Calculated properties

When the reaction C-H* + RuO4 → C-(RuO4·H)* at a full inhibitor layer of butylphosphonic acid (bound by BuPO3H2 + OH* → PC4H10O3* + H2O; 0.7 per nm²) on methylated amorphous SiO2 (a model of SiOCH), with 2.8 Si-CH3 and 1.4 OH per nm² (1.45 nm² cell, gas at 10 Pa) is calculated with transition-state theory on HSE06-D3(BJ)//r2SCAN+rVV10 (remark: not checked against measurements; one patch of a glass that a learned potential made; the slab may have a lower form; with estimated vibrations), the log10 of the rate constant from the adsorbed state in s⁻¹ at 250 °C is 1.1.

We ran r2SCAN+rVV10 on the reaction AlCH3(g) → AlCH3* (adsorption of a growth species) on clean (112̄0) GaN (1.14 nm² supercell) (remark: not checked against measurements) and found that its adsorption energy (negative if bound) is -3.14 eV.

We ran r2SCAN with semicore states on an O atom (bonded to 2 In, 1 Ga and 1 Zn at 1.90 to 2.22 Å) in reduced-density amorphous InGaZnO₄ (ρ = 5.53 g cm⁻³) (pristine, quenched model 6) (remark: such values missed their lab check; a learned potential made the glass) and found that its C_Q (e²qQ/h) of ¹⁷O is 2.86 MHz.

We ran harmonic transition-state theory on RPBE//rev-vdW-DF2 on the reaction Al(CH3)3F* + MoOF3* → Al(CH3)2F* + MoO(CH3)F3* on Mo(110) (remark: a lower minimum lies just before the saddle; only an estimate, as no saddle converged; further bonds break past the saddle) and found that its log10 of the site-normalized forward rate constant in s⁻¹ at unit coverages, 200 °C is 2.7, its log10 of the site-normalized forward rate constant in s⁻¹ at unit coverages, 300 °C is 4.4 and its log10 of the site-normalized forward rate constant in s⁻¹ at unit coverages, 400 °C is 5.6.

We ran harmonic transition-state theory on r2SCAN+rVV10//rev-vdW-DF2 on the reaction Ru(cymene)(chd)* → Ru(cyclo[CH2CHCHCHCHCH])(cymene)* + H* on Ru(0001) precovered with 5.0 H per nm² (1.59 nm² cell, chd: 1,3-cyclohexadiene, cymene: p-cymene) (remark: the same calculation in rev-vdW-DF2 missed its lab check on clean surfaces' barriers; the search may have missed a lower arrangement of the layer; any barrier to entering the layer is left out; may be too fast, as any rise to the separated fragments isn't counted) and found that its log10(reaction probability per collision from the gas) at 300 °C, site blocking by the layer ignored is 0.0.

We ran rev-vdW-DF2 on Al_Ru in RuSi(110) (CsCl type, Ru/Si termination, depth 2.2 Å) and found that its height of Al relative to the top atomic plane of the clean surface is -2.02 Å, its Al offset from the lattice site is 0.19 Å, its minimum Al–Ru interatomic distance is 2.56 Å, its minimum Al–Si interatomic distance is 2.61 Å, its QTAIM charge of Al is 1.85 e and its maximum host-atom displacement is 0.37 Å.

We ran PBE0-D3(BJ) on the gas-phase reaction SiF4(NH2Me) → SiF4 + MeNH2 (remark: not checked against measurements) and found that its ΔH_diss(298 K) of the bond is 50.9 kJ/mol and its ΔS(298 K, 1 bar) for the reaction is 152 J/(mol K).

We ran HSE06-D3//r2SCAN+rVV10 on Hf(NEtMe)4 adsorbed on bare Si(100), with buckled dimers (p(2×2)) (coverage 0.42 per nm², intact) (remark: the same calculation in r2SCAN+rVV10 missed its lab check) and found that its E_ads (negative for stable adsorption) is -4.30 eV.

When the reaction NH2* + HCOOH → O2CH* + NH3 (surface group's replacement) on β-Si₃N₄(101̄0) with 4.5 surface NH₂ and 4.5 surface NH species per square nanometre (1.32 nm² surface cell) is calculated with transition-state theory on ωB97M-V//r2SCAN+rVV10 with a CCSD(T) cluster correction (remark: not checked against measurements; a barrierless path may exist), the decadic logarithm of the rate per available site in 1/s, from the gas phase over the barrier, at 1 Torr and 100 °C is -3.3, the decadic logarithm of the rate per available site in 1/s, from the gas phase over the barrier, at 1 Torr and 200 °C is -2.4, the decadic logarithm of the rate per available site in 1/s, from the gas phase over the barrier, at 1 Torr and 300 °C is -1.9, the decadic logarithm of the rate per available site in 1/s, from the gas phase over the barrier, at 1 Torr and 400 °C is -1.5, the log10[k(100 °C)/s⁻¹], starting from the adsorbed state is -2.4 and the log10[k(200 °C)/s⁻¹], starting from the adsorbed state is 0.7.

When the (V_O–V_O) defect complex in cubic yttria in Ia3̄ (charge +1, spin 1/2, about C2 symmetry, nucleus: Y with 5 O at 2.21 to 2.29 Å, 4.15 Å from the atom with the most spin, mean of 2 alike) is calculated with PBEsol on HSE06 geometries (remark: hardly checked against measurements for such a metal; the orbital term is left out, and may be large; the isotropic part lacks core polarization), the isotropic part of the ⁸⁹Y hyperfine tensor is -15.4 MHz and the Y-89 axial HFCC b (A∥ = a_iso + 2b) is -2.74 MHz.

We ran HSE06 on the Naᵢ defect in ordered Hf₀.₅Zr₀.₅O₂ in P2₁ (chemically ordered alloy) (remark: the carriers may be the host's own; a lower state may be missing; the host's gap may be too narrow; this method missed its lab check) and found that its ε(+1/0) − Ev is 5.04 eV and its Ec − ε(+1/0) is 0.71 eV.

We ran HSE06-D3//r2SCAN+rVV10 on SiI₄ adsorbed on clean Ge(100)-(2×2), primitive cell, buckled dimers (molecularly adsorbed at 0.78 per nm²) (remark: the same calculation in r2SCAN+rVV10 missed its lab check; partly dissociated, with a bond stretched by over 18%; at best metastable, as a reacted form is lower in r2SCAN+rVV10) and found that its E_ads (negative for stable adsorption) is -2.21 eV.

When the initial uptake of MoCl5 after the inhibitor acetylacetone (enol) (100 Pa; a full layer wherever it stays) on Mo(110) (bare) against a-Si₃N₄ terminated by NH₂ at 4.3 per nm² and NH at 4.3 per nm² (precursor pressure of 10 Pa) is calculated with transition-state theory on optB88-vdW//r2SCAN+rVV10 (no better than guessing on published processes) (remark: r2SCAN+rVV10 missed its lab check on sticking probabilities; first steps on ideal surfaces, not a film's selectivity; one patch of a glass that a learned potential made; the limits are for a further step that takes 1 s or no time; the slab has a lower form; this approach missed its lab check on selectivity; uptake on Mo(110) is rough; uptake on Si3N4 may be too high), the lower bound on log10(r_uptake on Mo(110) / r_uptake on Si₃N₄) at 250 °C is 25.6, the lower bound on log10(r_uptake on Mo(110) / r_uptake on Si₃N₄) at 400 °C is 17.2, the lower bound on log10(r_uptake on Mo(110) / r_uptake on Si₃N₄) at 550 °C is 11.8, the log10(uptake rate on Mo(110) / uptake rate on Si₃N₄) at 250 °C, upper limit is 52.2, the log10(uptake rate on Mo(110) / uptake rate on Si₃N₄) at 400 °C, upper limit is 40.3 and the log10(uptake rate on Mo(110) / uptake rate on Si₃N₄) at 550 °C, upper limit is 33.1.

When the gas-phase dissociative ionization e⁻ + GeMe(NH2)3 → GeMe(NH2)2 + NH2⁺ + 2 e⁻ is calculated with r2SCAN-D4//ωB97X-D3(BJ) (remark: not checked against measurements), the thermochemical threshold at 0 K is 14.54 eV.

When the Sn_Ga defect in monoclinic gallium(III) oxide (octahedral Ga site, +1 charge state, free-carrier scattering neglected, defect concentration 1×10²⁰ cm⁻³, directionally averaged) is calculated with PBEsol (partly with r2SCAN force constants) + T-matrix and Boltzmann transport (remark: the same calculation in r2SCAN missed its lab check on dopants that give free carriers; the defect's scattering is probably a little low; probably a little high, from the phonon mesh), the κL reduction at 300 K is 6.0 % and the additional thermal resistivity at 300 K is 3.7 m K/kW.

When a perovskite cell of 8 CaTiO₃ units with co-substitution of 4 Ca by Y and 4 Ti by Al (single stress-free SQS cell, P1, axes apc ≤ bpc ≤ cpc) is calculated with r2SCAN+rVV10 (remark: this method missed its lab check; the perovskite cell's tilts and polarity may come from its cation order; the cell is polar, so this may be a frozen ferroelectric's response), the soft TO mode frequency for E ∥ a is 199 cm-1, the soft-mode frequency (E ∥ b) is 181 cm-1, the soft TO mode frequency for E ∥ c is 190 cm-1, the soft-mode share of the a-axis lattice permittivity is 0.30, the soft-mode fraction of the ionic dielectric constant along b is 0.16 and the ratio of the soft-mode dielectric strength to the ionic permittivity along c is 0.12.

When F adatom on freestanding monolayer 1T-SnS₂ is calculated with HSE06 (remark: the same atoms are lower as another defect; one charge is never the lowest in HSE06 (negative U); such values missed their lab check), the ε(+1/0) − Ev is 1.58 eV, the Ec − ε(+1/0) is 0.95 eV, the ε(+1/0) vs. vacuum is -5.87 eV, the ε(0/-1) − Ev is 1.26 eV, the Ec − ε(0/-1) is 1.26 eV and the ε(0/-1) vs. vacuum is -6.18 eV.

We ran r²SCAN on an In atom (bonded to 4 O and 1 H; to 5 O without the defect; 1.88 Å from the defect) at interstitial H (charge -1; as H on metal; nearest metals Zn at 1.7 Å, In at 1.9 Å, In at 2.8 Å, Zn at 3.0 Å and Zn at 3.2 Å) in amorphous multicomponent oxide with In, Ga and Zn cations in a mole ratio of 3:1:2 (remark: not checked against measurements; a learned potential made the glass; usually not the lowest form at this charge; includes a lasting rearrangement of the glass; without the cell's charged background, about 0.2 eV higher per unit of positive charge; with the core hole its sign may differ) and found that its In 1s binding energy shift without final-state effects, relative to the In average in the defect-free film is 0.42 eV and its In 1s binding energy shift in the initial-state approximation, relative to the same atom without the defect is 0.12 eV.

When the gas-phase dissociation MoCp2H2⁺ → MoCp2H⁺ + H is calculated with ωB97M-V//ωB97X-D3(BJ) (remark: not checked against measurements), the fragmentation energy at 0 K is 2.64 eV.

When an N atom (in C8H25N4Sn; bonded to 2 C and Sn) of reacted Sn(NMe2)4 (turned into C8H25N4Sn (with H from the slab, on Hf and O)) on amorphous HfO2 with 6.7 OH per nm² (coverage 0.84 per nm²) is calculated with r2SCAN ΔSCF on r2SCAN+rVV10 geometries (remark: its lab check passed, but had no case like this; one small patch, and a learned potential made the glass; other products may be lower), the N 1s core-level binding energy (CLBE, from the surface's pre-adsorption vacuum level, aligned to one measured peak) is 402.48 eV.

When chlorine incorporated in place of oxygen in an amorphous oxide of In, Ga and Zn in the atomic ratio 4:1:1 is calculated with HSE06 (remark: a learned potential made the glass; not checked against measurements; the sites that gave a value needn't be typical), the σ(ΔE_rxn) over sites for filling V_O from ½Cl₂ (q = +2 → +1, EF = EC) is 0.66 eV.

We ran rev-vdW-DF2//r2SCAN+rVV10 on a neutral Ge atom on Si's site in clean Si(001)-(2×1) capped with a single atomic layer of As (2.36 nm² surface cell) (remark: r2SCAN+rVV10 missed its lab check) and found that its segregation energy from layer 9 to layer 2, negative if favorable is -0.05 eV, its layer-9-to-layer-3 segregation energy, inter-row position, negative values favour segregation is -0.07 eV, its segregation energy from the ninth to the third atomic layer (under a dimer row), negative if favourable is 0.06 eV, its E(layer 4, between dimer rows) − E(layer 9) is -0.06 eV, its E(layer 4, under a dimer row) − E(layer 9) is 0.04 eV and its sixth-layer segregation energy, referenced to the ninth layer, negative if favourable is 0.00 eV.

When AsO₂(OH)²⁻ (aq) (trigonal-pyramidal coordination, total spin 0) is calculated with B3LYP-D4/C-PCM with no outer waters, the highest harmonic frequency is 3769 cm-1.

When a Se vacancy with added 2 H near the interface of amorphous HfO2 on monolayer WSe2 (z = 1.6 Å into the WSe₂ monolayer, with z = 0 at interface 1) is calculated with HSE06+D3(BJ) (remark: one site in one model; not checked against measurements), the passivation reaction energy (negative if exothermic) exchanging atoms with H2 molecules (Fermi level at mid-gap of monolayer WSe2) is -0.81 eV.